{"compound": "Mo(110) with a terrace Cl coverage of 3.6 nm⁻²", "system": "etch step *MoCl + *Cl → MoCl2(g) (the Mo is an adatom, and takes Cl from the terrace), 1.12 nm² surface cell", "method": "RPBE//r2SCAN+rVV10", "remark": "not checked against measurements; a higher saddle may lie on the way", "activation barrier [eV]": 0.26, "backward barrier from the adsorbed product state [eV]": 0.60}
{"compound": "α-cristobalite SiO2(101) surface with 4.9 single silanols/nm²", "system": "etch step (*CH2)2(*O)SiF + HF(g) + NH3(g) → (*CH2)2SiF2 + *OH + NH3(g) (HF breaking the Si-O back bond, with NH3 as the proton's relay; CH2 in place of two of the site's O neighbours), 1.63 nm² surface cell", "method": "rev-vdW-DF2//r2SCAN+rVV10", "remark": "r2SCAN+rVV10 missed its lab check on barriers", "activation energy from the adsorbed state [eV]": 1.66, "saddle-point energy relative to the separated-reactant asymptote [eV]": 0.18, "backward barrier from the surface-bound products [eV]": 0.61}
{"compound": "β-Si3N4(0001) with 6.0 NH2 and 6.0 NH per nm²", "system": "etch step (*N)SiF3 + HCl(g) + H2O(g) → *NH + H2O(g) + SiClF3(g) (HCl breaking the last Si-N back bond, with H2O as the proton's relay; once the site has reacted with 2 HF; the site also has a dative bond), 1.50 nm² cell", "method": "r2SCAN+rVV10", "remark": "this method missed its lab check on barriers; a higher saddle may lie on the way; other bonds change too; the reference surface relaxed to a lower form; the saddle covers only a later part of the step", "activation energy from the adsorbed state [eV]": 1.35, "saddle-point energy relative to the separated reactants [eV]": -0.36, "overall activation energy with desorption included, taken as the largest climb from any state to a later one [eV]": 1.71}
{"compound": "bare TiO2-terminated tetragonal SrTiO3(001)", "system": "etch step *TiF3 + HF(g) → *TiF3-F + H (on 1 O), where F is shared with Ti, Sr and Sr (HF splitting its H-F bond; once the site has reacted with 3 HF), 1.21 nm² surface cell", "method": "r2SCAN+rVV10", "remark": "not checked against measurements", "Ea (relative to an intermediate) [eV]": 0.53, "saddle-point energy relative to the separated reactants [eV]": -0.55}
{"compound": "amorphous Si2N2O terminated with 1.7 NH2, 3.4 OH and 3.4 NH groups per nm²", "system": "etch step (*N)(*O)2Si(NH2) + HF(g) → (*N)(*O)SiF(NH2) + *OH (HF breaking the Si-O back bond), cleavage of the 1.63 Å bond of the Si initially coordinated by O at 1.63 and 1.64 Å and N at 1.71 and 1.72 Å, cell area 1.18 nm²", "method": "rev-vdW-DF2//r2SCAN+rVV10", "remark": "r2SCAN+rVV10 missed its lab check on barriers; its edge-sharing tetrahedra may be unusually reactive; one patch of a glass that a learned potential made; one site of one small amorphous model; the surface is metastable, as it has a lower form", "activation energy from the adsorbed state [eV]": 1.03, "saddle-point energy relative to the separated-reactant asymptote [eV]": 0.09, "backward barrier [eV]": 0.36}
{"compound": "hydrogen-terminated germanium (110) with one Ge-H bond per top-layer atom", "system": "etch step (*Ge)(*GeH)GeBr2 → the surface without it + GeBr2(g) (GeBr2 leaving; once the site has reacted with 1 HBr), 1.36 nm² surface cell", "method": "r2SCAN+rVV10", "remark": "this method missed its lab check on barriers", "energy barrier [eV]": 0.97, "backward barrier from the surface-bound products [eV]": 0.92, "effective barrier (largest energy rise from an earlier to a later state along the pathway, including desorption) [eV]": 0.97}
{"compound": "amorphous SiO2 with one OH group to six Si (modelled as Si36O75H6)", "system": "reaction Si-OH + CH3OH → Si-OCH3 + H2O of one molecule with one Si-OH bond, mean over 3 typical bonds", "method": "r2SCAN+rVV10", "remark": "barely checked against measurements; the glass is a bond-switching model; probably about 0.2 eV too low, to judge by coupled cluster on molecules; at some sites a higher saddle may lie on the way; at some sites it includes the molecule's move from another atom, where it may react more easily", "reaction barrier measured from the molecule's most stable state beside the bond [eV]": 1.49}
{"compound": "H-covered InN(0001)-2×2 with N adatoms", "system": "reaction GeH4(g) + H* → GeH3* + H2(g) (exchange with a surface group; the molecule's H atom bonds to the surface group's H atom, and the rest of the molecule stays on the surface) at a surface N adatom, 1.30 nm² cell", "method": "RPBE//r2SCAN+rVV10", "remark": "not checked against measurements", "activation energy from the adsorbed state [eV]": 1.47, "ΔETS with reactants at infinite separation as reference [eV]": 1.68, "reverse barrier height with respect to an intermediate [eV]": 2.06, "overall reaction barrier, maximum energy rise from any state to a subsequent state, including product desorption [eV]": 1.68}
{"compound": "otherwise clean AlAs(110)", "system": "reaction AsH2C(CH3)3(g) + CH3* → AsHC(CH3)3* + CH4(g) (exchange with a surface group; the molecule's H atom bonds to the surface group's C atom, and the rest of the molecule stays on the surface) at a surface Al atom, a neighbouring As bears H, 1.36 nm² cell", "method": "RPBE//r2SCAN+rVV10", "remark": "not checked against measurements", "activation energy from the adsorbed state [eV]": 1.13, "ΔETS with reactants at infinite separation as reference [eV]": 0.85, "backward barrier from the adsorbed products [eV]": 0.97}
{"compound": "(100)-oriented Si0.5Ge0.5 with a 2×1 surface whose dimer atoms each carry one Cl", "system": "etch step (*Si)GeCl3 + *Si-Cl → *Si-*Si + GeCl4(g), where the two that stay were already bonded before the step (GeCl4 leaving, with a neighbour's Cl; once the site has reacted with 2 HCl), reacting Ge initially has nearest neighbors Cl at 2.15, 2.15 and 2.15 Å and Si at 2.43 Å and loses its bond to the one at 2.43 Å, 1.22 nm² cell", "method": "HSE06-D3(BJ)//r2SCAN+rVV10", "remark": "r2SCAN+rVV10 missed its lab check on barriers; includes the strain of a crowded layer; one random arrangement of the alloy", "energy barrier [eV]": 1.92, "effective barrier (largest energy rise from an earlier to a later state along the pathway, including desorption) [eV]": 2.14}
{"compound": "hydroxylated hexagonal La2O3(0001), with 10.0 OH per nm²", "system": "reaction O-H* + O-TiCl3* → (O)2TiCl2* + HCl (later ligand exchange; following O-H* + TiCl4 → O-TiCl3* + HCl; the grafted Ti is bonded to one O and two OH of the surface), 1.20 nm² cell", "method": "HSE06-D3(BJ)//r2SCAN+rVV10", "remark": "r2SCAN+rVV10 missed its lab check on barriers; no saddle was found", "activation barrier [eV]": 1.50}
{"compound": "clean (10-10)-oriented AlN surface", "system": "reaction Mg(C5H5)2(g) → MgC5H5* + C5H5* (dissociative adsorption; MgC5H5 goes to the Al atom and C5H5 to the N atom) at two top atoms that face each other across a trough (bare Al and bare N), 1.23 nm² surface cell", "method": "rev-vdW-DF2//r2SCAN+rVV10", "remark": "r2SCAN+rVV10 missed its lab check on barriers; a higher saddle may lie on the way; a lower path may exist; crowded by its periodic images; the saddle covers only part of the step", "activation energy from the adsorbed state [eV]": 3.49, "ΔETS with reactants at infinite separation as reference [eV]": 0.26}
{"compound": "surface-fluorinated α-Al2O3(0001), 15.3 F nm⁻²", "system": "ligand transfer F* + AlCl(CH3)2 → CH3* + AlFCl(CH3), which hands CH3 to a top Al atom (originally bonded to 3 O and 3 F; already with 2 CH3 in place of as many F), 1.37 nm² surface cell", "method": "RPBE//r2SCAN+rVV10", "remark": "r2SCAN+rVV10 missed its lab check on barriers; a higher saddle may lie on the way; a lower path may exist; a surface atom is also pulled from its site; other bonds change too", "activation energy from the adsorbed state [eV]": 0.14, "saddle-point energy relative to the separated reactants [eV]": 0.35, "energy barrier of the back reaction from an intermediate [eV]": 1.22, "overall activation energy with desorption included, taken as the largest climb from any state to a later one [eV]": 0.98}
{"compound": "(010)-oriented β-Ga2O3 with a hydroxylated surface, 5.8 terminal and 5.8 bridge-bonded OH per nm²", "system": "reaction O-H* + In(NMe2)3 → O-In(NMe2)2* + HNMe2 (first ligand exchange), 1.37 nm² surface cell", "method": "RPBE//r2SCAN+rVV10", "remark": "r2SCAN+rVV10 missed its lab check on barriers; a barrierless path may exist; a more strongly bound state lies off this path", "activation energy from the adsorbed state [eV]": -0.27}
{"compound": "otherwise H-covered Si(001)-2×1 with rebonded SB steps", "system": "reaction C2H4(g) → C2H4* (addition to dangling bonds; one C atom bonds to each site) at the two atoms of the upper terrace's last dimer (bare Si and bare Si), 4.73 nm² cell", "method": "rev-vdW-DF2//r2SCAN+rVV10", "remark": "r2SCAN+rVV10 missed its lab check on barriers", "activation energy from the adsorbed state [eV]": 0.02, "ΔETS with reactants at infinite separation as reference [eV]": -0.45, "reverse activation barrier Ea(rev) [eV]": 1.69}
{"compound": "hydrogen-terminated 4H-SiC(0001) surface", "system": "reaction Cl(g) + H* → HCl(g) (abstraction by a radical) at a surface Si atom, 0.98 nm² supercell", "method": "r2SCAN+rVV10", "remark": "this method missed its lab check on barriers; no saddle was found", "energy barrier from the path's initial state [eV]": 0.00, "effective barrier with desorption included (largest climb from any state to a later one along the reaction path) [eV]": 0.27}